Calculated properties

Formula, Case, Theory, Smallest bond length between O of the adsorbate and Ru of the surface [Å]
O adatom on Ru(0001) precovered with 5.9 C2H5 per nm², cell cross-section 1.02 nm^2, rev-vdW-DF2, 1.99